Ga₂AlP₃ (gallium aluminum phosphide) (P3m1), [112̄0], [11̄00] shear strain component = +2.4% by GFN1-xTB (tight binding) => energy relative to the unstrained cell 1.634 meV/atom, shear stress 0.999 GPa
AlMoCo6 (P-6m2), +1.6% biaxial strain in the (11-20) plane by DFT (PBE) => lattice constant a 5.125 Å, lattice constant c 4.165 Å, density 8.478 g/cm³, mean distance to the nearest neighbour 2.486 Å, shortest distance from Mo to its first shell of neighbours 2.507 Å, longest distance from Mo to its first shell of neighbours 2.578 Å
MgZnO₂ (magnesium zinc oxide) (Cm), -0.75% axial strain in the [100] direction by DFT-LDA => hole mass (harmonic mean over directions) 0.814 m_e, energy relative to the unstrained cell 0.248 meV/atom, uniaxial stress, positive in tension -0.898 GPa
Hg₄S₃Te (I4̄2m) by DFT (PBEsol) => volume 27.6 Å³ per atom
TaMoN2 (P-3m1), +1.6% biaxial strain in the (10-10) plane by BLYP => density of states within about 0.2 eV of the Fermi level 0.448 states/eV per atom, mean Fermi velocity 5.437 10⁵ m/s, energy relative to the unstrained cell 10.51 meV/atom, mean in-plane stress, positive in tension 9.518 GPa
ScY₂AlO₆ (scandium yttrium aluminum oxide) (R3) by SevenNet-l3i5 (machine-learned potential) => elastic constant C44 70.44 GPa, Poisson's ratio (Hill average) 0.319, longitudinal speed of sound in a polycrystal 7.340 km/s, transverse speed of sound in a polycrystal 3.783 km/s, elastic Debye temperature 544.3 K
S₂Se₂VW (P3̄m1) by PBE+D3(BJ) => volume 18.3 Å³ per atom
LuO₇Si₂Y (C2/m) by WC => calculated smallest direct gap 4.692 eV
InSe (indium selenide) (I4/mcm) by HSE06 hybrid DFT => calculated band gap 0.30 eV; vs measured: InSe (γ, R3m): band gap = 1.25 eV (single crystal, 298 K, PL peak energy, exfoliated multilayer flake about 20 nm thick, photoluminescence)
Ag-In compound Ag₂In (P6₃/mmc) by WC => density of states within about 0.2 eV of the Fermi level 0.231 states/eV per atom
NiAs-type AlP (P63/mmc), +0.5% biaxial strain in the (0001) plane by DFT-LDA (remark: without LO-TO splitting) => highest zone-center phonon 440 cm⁻¹
Sc₃In₂N₅ (scandium indium nitride) (I4/mmm), -0.75% (110) biaxial strain by DFT (PBEsol) => volume 11.7 Å³ per atom
K₂AuInI₆ (potassium gold indium iodide) (P4/mmm), pressurized to 6 GPa by DFT (PBE) (remark: doubtful) => density of states within about 0.2 eV of the Fermi level 0.099 states/eV per atom
body-centered cubic Au by DFT (PBEsol) => mean Fermi velocity 14.01 10⁵ m/s, elastic constant C11 164.9 GPa, elastic constant C12 174.8 GPa, elastic constant C44 71.17 GPa
NbMo₂N₃ (niobium molybdenum nitride) (P3̄m1) by DFT (PBEsol) => calculated band gap 0.00 eV
Al3P2As (P3m1), +0.75% uniaxial strain along [1-100] by PBE0@PBE => calculated smallest direct gap 3.162 eV